Calculated properties

| compound | system | method | remark | result |
|---|---|---|---|---|
| reduced-density amorphous InGaZnO4 (ρ = 5.53 g cm⁻³) | In atom (bonded to 5 O; to 6 O without the defect; 2.42 Å from the defect) at an O vacancy (charge 0; the missing O was bonded to 1 In, 2 Ga and 1 Zn; nearest metals Zn at 1.5 Å, Ga at 1.7 Å, Ga at 2.3 Å, In at 2.4 Å and Ga at 3.7 Å) | DFT (r2SCAN) | not checked against measurements; a learned potential made the glass; with the core hole its sign may differ | In 1s XPS binding energy shift (initial-state approximation) referenced to the mean of all In sites in the defect-free film 0.33 eV; In 1s binding energy shift without final-state effects, relative to the same atom in the absence of the defect 0.24 eV |
| amorphous In-Ga-Zn oxide (In:Ga:Zn = 3:1:2) | Zn atom (bonded to 4 O; 3.58 Å from the defect) at interstitial H (charge +1; as a hydroxyl; nearest metals Zn at 2.3 Å, Zn at 2.4 Å, In at 2.6 Å, In at 2.6 Å and In at 2.8 Å) | HSE06 on r²SCAN geometries | such values missed their lab check; a learned potential made the glass | ⁶⁷Zn quadrupolar coupling constant C_Q -15.1 MHz |
| α-cristobalite SiO2(101) with 4.9 single silanols per nm² | band of the skeletal bend at CH bonded to two C and Hf (mixed with the skeletal bend at Hf bonded to five C, two N and O; bend of CH bonded to two C and Hf; the higher in wavenumber of 2 such; 2 modes per cell) at the reacting site before the step O-Hf(C5H5)(NMe2)2* → O-HfH(C5H5)(NMe2)* + MeN=CH2 (earlier: HfCp(NMe2)3 binds at O-H and loses NMe2 as HNMe2), 1.6 nm² cell | DFT-PBEsol | not checked against measurements | I_IR per cell (E ⊥ surface) 0.8 km/mol |
| BNB adsorbed on the Ru(0001) surface | - | rev-vdW-DF2 | this method missed its lab check | ΔE_f (vs. BH3(g), NH3(g), H2(g)) -3.01 eV |
| CH3Cl adsorbed on the Co(0001) surface | - | detailed balance with unit sticking on r²SCAN+rVV10//rev-vdW-DF2 | the same calculation in rev-vdW-DF2 missed its lab check on binding energies | log10 k_des (s⁻¹) at 200 °C 9.5; log10 k_des (s⁻¹) at 300 °C 10.4; log10 k_des (s⁻¹) at 400 °C 10.9 |
| fluorinated monoclinic HfO2(-111), with 18.3 F per nm² | Mo atom (bonded to 6 C) of intact adsorbed Mo(CO)6, coverage 0.76 per nm² | r²SCAN ΔSCF on r²SCAN+rVV10 geometries | its lab check passed, but had no case like this; the surface is metastable, as it has a lower form; its calibration, in a metal, may not carry over; a bond of the surface opens; less sure for a transition metal in a compound | Mo 3d5/2 XPS peak position on a binding-energy scale zeroed at the adsorbate-free surface's vacuum level and calibrated with one measured line 234.75 eV |
| step in which adsorbed CH3C(CH)CH2 and adsorbed O react to give adsorbed CH3C(CH)CH and adsorbed OH on Mo(321) | - | optB88-vdW//rev-vdW-DF2 | not checked against measurements | Δ_rE for separately adsorbed species 0.13 eV |
| bare C54-TiSi2(001) slab | reaction Ru(cymene)(chd) → C16H21Ru* + H* (by C-H scission; Ru(cymene)(chd) = (1,3-cyclohexadiene)(p-cymene)ruthenium), 1.57 nm² cell | rev-vdW-DF2//r²SCAN+rVV10 | r2SCAN+rVV10 missed its lab check on barriers; a higher saddle may lie on the way; the adsorbed molecule has a nearly broken bond; the slab has a lower form | barrier height measured from the adsorbed state 0.37 eV |